amorphous InGaZnO4 of low density (5.53 g/cm³), Ga atom (bonded to 5 O; 2.98 Å from the defect) at interstitial H (charge -1; as a hydroxyl; nearest metals Zn at 2.5 Å, Ga at 2.6 Å, In at 2.7 Å, Zn at 2.8 Å and Ga at 3.0 Å) / r2SCAN meta-GGA (remark: such values missed their lab check; a learned potential made the glass; the structure isn't a minimum in HSE06; metals trap two of the electrons, and in HSE06 such forms are almost never as stable as charge +1; includes a lasting rearrangement of the glass) / ⁷¹Ga quadrupolar coupling constant C_Q -14.5 MHz / EFG asymmetry parameter η 0.82